Calculated properties

compound & case & functional & remark & result \\
\hline
dried amorphous SiO2 substrate with exposed, strained silicon sites and 1.4 × 10¹⁴ free OH groups per cm² & C atom (in C2H4; bonded to 2 H and C, and to O of the surface) of reacted C2H4 (inserted into a surface Si-O bond), coverage 0.69 × 10¹⁴ cm⁻² & r2SCAN ΔSCF on r2SCAN+rVV10 geometries & not checked against measurements; one small patch, and a learned potential made the glass; the surface is metastable, as it has a lower form; other products may be lower & C 1s BE shift (reference: C attached to C and 2 H in C2H4 vapor) 1.56 eV; initial-state contribution to the C 1s core-level shift relative to C bonded to 2 H and C in gas-phase C2H4 2.47 eV; C 1s BE shift due to final-state effects (ref. C bound to 2 H and C in C2H4 vapour) -0.91 eV \\
bare, unpassivated (-111) surface of the monoclinic polymorph of HfO2 & C atom (in C6H18HfN3; bonded to 3 H and N; one of 6 alike) of the adsorbed product of the step Hf(NMe2)4 → Hf(NMe2)3* + NMe2*, coverage 0.76 × 10¹⁴ cm⁻² & HSE06 ΔSCF on r2SCAN+rVV10 geometries & not checked against measurements; the product may have lower forms & C 1s binding energy minus that of C bonded to 3 H and one N in Hf(NMe2)4 gas -0.01 eV \\
(2×2)-O_hcp/Ru(0001) at θ_O = 0.25 & C atom (in C6H18N3Ti; bonded to 3 H and N; one of 6 alike) of the adsorbed product of the step Ti(NMe2)4 → Ti(NMe2)3* + NMe2*, coverage 0.99 × 10¹⁴ cm⁻² & RPBE ΔSCF on r2SCAN+rVV10 geometries & not checked against measurements; the product may have lower forms; the hole is probably overscreened in this small cell; a charge-transfer final state, so the main line may lie higher & ΔBE(C 1s) relative to C bound to 3 H and N in TDMAT vapor, with the surface's pre-adsorption work function φ added 0.23 eV \\
Mo(110)-(2×1)-O (θ = 1/2, 3-fold hollow sites) & C atom (bonded to O and Mo, and to 3 Mo of the surface) of intact adsorbed Mo(CO)6, coverage 0.89 × 10¹⁴ cm⁻² & r2SCAN ΔSCF on r2SCAN+rVV10 geometries & not checked against measurements; at best metastable, as a reacted form is lower & C 1s core-level shift (work function of the adsorbate-free surface added) with respect to C bound to O and Mo in gaseous molybdenum hexacarbonyl -3.84 eV; initial-state part of the C 1s shift (relative to C bonded to O and Mo in gaseous hexacarbonylmolybdenum, after adding the adsorbate-free surface's work function) -0.16 eV; final-state (screening) part of the C 1s shift (relative to C bonded to O and Mo in gaseous hexacarbonylmolybdenum, after adding the adsorbate-free surface's work function) -3.68 eV \\